According to r2SCAN+rVV10, Pca2₁ ZrO₂ with 6.25% Ti on the cation sites ((001) thin film, in-plane biaxial strain -1%, one Zr₃₀Ti₂O₆₄ quasirandom supercell, homogeneous ferroelectric switching with the path passing through the tetragonal polymorph) has a transition-state cell volume normalised by the number of cation sites of 33.25 Å³ and a calculated E_g (at the transition state) of 3.6 eV.
At the r²SCAN level, an O atom (bonded to 1 In and 3 Zn; 3.67 Å from the defect) at interstitial H (charge -1; as a hydroxyl; nearest metals Ga at 2.3 Å, Zn at 2.4 Å, Zn at 2.7 Å, Ga at 2.8 Å and In at 2.9 Å) in low-density a-InGaZnO₄ model with ρ = 5.53 g·cm⁻³ (remark: such values missed their lab check; a learned potential made the glass; metals trap two of the electrons, and in HSE06 such forms are almost never as stable as charge +1) shows a ¹⁷O quadrupole coupling constant (C_Q) of -1.31 MHz and an EFG asymmetry parameter η of 0.47.
At the RPBE-D3//r2SCAN+rVV10 level, GeH₄ on Si(100)-(2×1) where every dimer carries one OH on one atom and one H on the other, the OH always on the same side of the row (associative (non-dissociative) adsorption at 0.85 nm⁻²) (remark: not checked against measurements) shows an adsorption energy (negative if bound) of -0.21 eV.
At the HSE06//r2SCAN+rVV10 level, the reaction HF(g) → HF(surface, split or whole) on surface-hydroxylated m-HfO₂(001) having 7.6 bridging hydroxyls (OH) per nm² and then taking up 0.9 HF/nm² (1.05 nm^2 surface supercell) (remark: not checked against measurements) shows a mean energy of reaction for building up this coverage from zero of -1.32 eV.
At the transition-state theory on r2SCAN+rVV10 level, the etch step (*O)3SiF + CH3F(g) → (*O)2SiF2 + *OCH3 (CH3F breaking the Si-O back bond) on α-cristobalite SiO₂(101) with a surface fluorine density of 4.9 nm⁻² (supercell cross-section 1.63 nm²) (remark: this method missed its lab check on barriers) shows a log10 reaction rate (s⁻¹ per free site, from gas, 1 Torr, 25 °C) of -37.8, a log10 reaction rate (s⁻¹ per free site, from gas, 1 Torr, 250 °C) of -20.4, a log10 reaction rate (s⁻¹ per free site, from gas, 1 Torr, 600 °C) of -10.9, a log₁₀[k(25 °C)/s⁻¹] for reaction from the adsorbed complex of -33.0, a log₁₀[k(250 °C)/s⁻¹] for reaction from the adsorbed complex of -13.8 and a log₁₀[k(600 °C)/s⁻¹] for reaction from the adsorbed complex of -3.5.
At the HSE06 on r2SCAN+rVV10 geometries level, a free-standing (100) film of 4 cation layers cut from antipolar orthorhombic (Pbca) ZrO2 (indexed on a 10.1 × 5.3 × 5.1 Å cell, bare) (remark: not checked against measurements; the k-mesh can miss a band edge) shows a two-surface average ionization energy (IE) of 8.12 eV, an E_ea averaged over the two sides of 2.95 eV and a calculated E_g (counting any surface states) of 5.2 eV.
At the PBEsol (partly with r2SCAN force constants) + T-matrix and Boltzmann transport level, P on Ga's site in wurtzite GaN (space group P63mc) (charge +2, no free-carrier scattering, 1e20 defects/cm³) (remark: the same calculation in r2SCAN missed its lab check on dopants that give free carriers; the defect's scattering is probably a little low) shows an average inverse relaxation time for phonon-defect scattering at 1 THz (force-constant change ΔK only) of 0.011 ns⁻¹, an average inverse relaxation time for phonon-defect scattering at 1.5 THz (force-constant change ΔK only) of 0.066 ns⁻¹, an average inverse relaxation time for phonon-defect scattering at 2 THz (force-constant change ΔK only) of 0.26 ns⁻¹, an average inverse relaxation time for phonon-defect scattering at 3 THz (force-constant change ΔK only) of 2.3 ns⁻¹, an average inverse relaxation time for phonon-defect scattering at 4 THz (force-constant change ΔK only) of 16 ns⁻¹ and an average inverse relaxation time for phonon-defect scattering at 6 THz (force-constant change ΔK only) of 58 ns⁻¹.
According to HSE06, a C dangling bond (backed by three Si) with added F near the interface of Al2O3 on 4H-SiC(0001) (1.0 Å into the 4H-SiC from interface 2, the C face, (000-1), of 4H-SiC against Al2O3) (remark: one site in one model; a lower structure may be missing; the passivant doesn't stay bonded at the defect; the defect moves or rebonds away from this site; this method missed its lab check) has a thermodynamic transition level ε(0/-1) relative to the 4H-SiC valence band maximum of 0.95 eV and a thermodynamic transition level ε(-1/-2) relative to the 4H-SiC valence band maximum of 1.02 eV.